DFT results

We ran PBE0-D3(BJ)//ωB97X-D3(BJ) on electron attachment to an isolated SiF(NH2)2 molecule with dissociation into neutral SiF(NH2) and the NH2⁻ anion (remark: not checked against measurements) and found that its thermodynamic threshold energy at 0 K is 2.04 eV.
We ran PBE0-D3(BJ)//ωB97X-D3(BJ) on the gas-phase dissociative ionization e⁻ + FeCpEt(CO) → FeEt(CO) + Cp⁺ + 2 e⁻ (remark: not checked against measurements; a ground state's spin is unsure) and found that its thermodynamic threshold energy at 0 K is 11.13 eV.
We ran PBE0-D3(BJ)//ωB97X-D3(BJ) on the gas-phase ion-pair formation e⁻ + Si(SiMe3)Cl3 → Si(SiMe3)Cl2⁺ + Cl⁻ + e⁻ (remark: not checked against measurements) and found that its thermodynamic threshold energy at 0 K is 7.79 eV.
We ran B2GP-PLYP-D3(BJ)//ωB97X-D3(BJ) on electron-impact ion-pair formation from gas-phase SbH2 giving SbH⁺ and H⁻ (remark: not checked against measurements) and found that its thermodynamic threshold energy at 0 K is 10.61 eV.
We ran PBE0-D3(BJ)//ωB97X-D3(BJ) on the gas-phase dissociative electron attachment e⁻ + BH2(NEtMe) → BH2⁻ + NEtMe (remark: not checked against measurements; a ground state's spin is unsure) and found that its thermodynamic threshold energy at 0 K is 5.07 eV.
When the O-loss channel forming TaCl2⁻ in DEA to gaseous TaOCl2 is calculated with B2GP-PLYP-D3(BJ)//ωB97X-D3(BJ) (remark: not checked against measurements; a ground state's spin is unsure), the thermodynamic threshold energy at 0 K is 6.71 eV.
We ran ωB97M-V//ωB97X-D3(BJ) on electron-impact ion-pair formation from gas-phase RuO2(OH) giving RuO(OH)⁺ and O⁻ (remark: not checked against measurements; unsure, as CCSD(T) disagrees) and found that its thermodynamic threshold energy at 0 K is 11.28 eV.
When the gas-phase dissociative electron attachment e⁻ + Ru(allyl)Br(CO) → RuBr(CO) + allyl⁻ is calculated with ωB97M-V//ωB97X-D3(BJ) (remark: not checked against measurements; a ground state's spin is unsure), the thermodynamic threshold energy at 0 K is 2.68 eV.